crystal & space group & system & experimental value & method & result \\
\hline
aluminum nitride & - & (10$\bar{1}$0) surface, 10.8-Å-thick slab & AlN (P63mc): ionisation energy = 9.5 eV (air-exposed epitaxial film, unchanged after sputter and anneal, synchrotron ARUPS) & HSE06@PBE & VBM depth below vacuum 6.58 eV \\
Sn2Si4C5Ge & Cm & - & - & DFT (PBEsol) & ΔE$_f$ 0.31 eV per atom \\